compound; symmetry; case; functional; result
Sr2Ag4ZnGe3; P-4m2; -; r2SCAN meta-GGA; density of states within about 0.4 eV of the Fermi energy 0.417 states/eV per atom
InGaAl2N3P; R3m; 2 + 2 superlattice; r2SCAN meta-GGA; density of states within about 0.4 eV of the Fermi energy 0.087 states/eV per atom
Cs2MoI3Br3; P-3m1; 2 + 2 superlattice; DFT (PBEsol); formation energy from the elements -1.15 eV/atom
ordered Ti3Te0.5S0.5; Amm2; 1 + 1 superlattice; DFT (PBEsol); formation energy from the elements -0.63 eV/atom